First-principles data

film of Rh(001) on YVO4(100) by r2SCAN+rVV10 with HSE06 band edges => Schottky barrier height for electrons 0.66 eV